DFT results

| formula | space group | system | functional | remark | result |
|---|---|---|---|---|---|
| CoAs | Pnma | - | PBEsol | doubtful: the average over energy may be far from the value at the Fermi level itself, and can even change the other way | spin polarisation near the Fermi level 6.65 % |
| Sn3C2Ge | P63mc | Ga substituting for Sn (next to 4 C), 5.56% Ga | r2SCAN | - | lattice constant a 3.754 Å; lattice constant c 19.16 Å; mean distance from the doped site to its 4 nearest neighbours 2.154 Å; change in volume per atom -1.777 % |
| Janus SnSSe | - | atomically thin sheet, 1-layer slab | PET-OMAD-S+D3(BJ) (machine-learned potential) | - | cleavage energy 0.54 J/m² |
| rhombohedral PdAu(11-20) surface | R-3m, No. 166 | d_slab = 10.1 Å | PET-MAD-S 1.6 (machine-learned potential) | - | surface energy 1.44 J/m² |
| AlN | - | (10-10) slab, thickness of about 14 Å, with substitution of the outermost Al by In | PBE+D3 | - | ionization potential 4.69 eV |
| rock-salt ZnO(110) surface | Fm-3m, No. 225 | d_slab = 9.1 Å | PBE | doubtful: it includes the strain energy of another functional's geometry | surface energy 1.33 J/m² |
| cubic Ag3Pt | Pm-3m, No. 221 | - | rev-vdW-DF2 | - | bulk modulus 130 GPa |
| trigonal W2Mo2S5Se3 | P3m1, No. 156 | neutral sulfur vacancy defect (site 4 of 5), supercell size: 36 atoms | HSE06@PBE | - | calculated widest gap near the Fermi level 0.819 eV; calculated gap between filled and empty levels 0.819 eV |